Simulation summary

- As2CdMgNa2 (P-4m2, #115): r2SCAN meta-GGA calculated band-gap energy 0.86 eV
- AlGaHf4N2 (P-6m2, #187): DFT (PBEsol) calculated band-gap energy 0.00 eV
- Hg2SeTe2Zn (Imm2, #44), -3.6% axial strain along [100] at fixed cross-section: r2SCAN+D3(BJ)+SOC (remark: doubtful: so small a gap may close between the k-points) calculated band-gap energy 0.07 eV
- B2 TiCu (Pm-3m), on the lattice of TiRu: HSE06 hybrid DFT calculated band-gap energy 0.00 eV
- CuGdO2 (P6_3/mmc, #194), at 3 GPa: DFT (PBEsol) calculated band-gap energy 2.12 eV
- SSe3Zn4 (P3m1, #156): mTASK calculated band-gap energy 3.13 eV
- BiGaGe2 (I-42d, #122): N12 calculated band-gap energy 0.00 eV
- Ag2Au4BaSrZn4 (C2/m, #12), at 3 GPa: r2SCAN+SOC calculated band-gap energy 0.00 eV
- Al3In2La3MgY3 (Imm2, #44): optB88-vdW calculated band-gap energy 0.00 eV
- BLiMgN2 (I-4m2, #119): DD-RSH-CAM calculated band-gap energy 5.27 eV
- AlNiTa4 (I422, #97), same cell size and shape as Zr4NiAl: HSE06 hybrid DFT calculated band-gap energy 0.00 eV
- As4Ga4HgS (R3m, #160): HSE06 hybrid DFT calculated band-gap energy 1.06 eV
- B3NP2 (Imm2), +3.6% uniaxial strain along [001], other dimensions held: HSE06 hybrid DFT calculated band-gap energy 1.59 eV
- Ag2As2BaCa (C2/m, #12): r2SCAN+D3(BJ)-ATM+SOC calculated band-gap energy 0.22 eV
- CdO16W4Zn3 (P2, #3): r2SCAN+D3(BJ)-ATM calculated band-gap energy 3.34 eV
- Ni3Rh2 (Immm, #71), ε_biax = -0.5% in the (100) plane: HSE03 calculated band-gap energy 0.00 eV
- Y3AsTe2 (P-3m1), +0.75% biaxial strain in the (0001) plane: HSE06 hybrid DFT calculated band-gap energy 0.00 eV
- K4LiNa3S2Se2 (Fmm2, #42): HSE06 hybrid DFT calculated band-gap energy 3.34 eV
- AgCs2F6Tl (Fm-3m, #225): HSE06 hybrid DFT calculated band-gap energy 2.35 eV
- AlGeNa (F-43m, #216): r2SCAN meta-GGA calculated band-gap energy 0.59 eV
- rutile-type O2Zr: evGW0@r2SCAN calculated band-gap energy 5.55 eV; vs measured: O2Zr (phase not stated): band gap 5.8 eV
- HfAu2Mg (P4/mmm): HSE06 hybrid DFT calculated band-gap energy 0.00 eV
- AlAsTe2 (R3m, #160): HSE06 hybrid DFT calculated band-gap energy 0.00 eV
- BrFISc (R3m, #160): B3LYP calculated band-gap energy 2.92 eV
- BaIn2O2 (I41/amd), on the lattice of BaAu2O2: HSE06 hybrid DFT calculated band-gap energy 0.00 eV
- Zr2PdAg3In2 (P-4m2): WC calculated band-gap energy 0.00 eV
- AlCu4Sc (F-43m, #216): WC calculated band-gap energy 0.00 eV
- CsInNbTe4Tl (I222, #23): LAK calculated band-gap energy 1.40 eV
- Pb5SnS5Te (P3m1), -3% biaxial strain in the (11-20) plane: HSE06 hybrid DFT calculated band-gap energy 0.00 eV
- FeHfPt2 (P4/mmm, #123): HSE06 hybrid DFT calculated band-gap energy 0.00 eV
- In2S3 (Imm2, #44), +2% [100] uniaxial strain: HSE12 calculated band-gap energy 2.21 eV; vs measured: unstrained In2S3 (β, I41/amd): band gap 2.0 eV
- SSc2Se3Y2 (Pm, #6), ε_biax = -3% in the (001) plane: HISS calculated band-gap energy 0.00 eV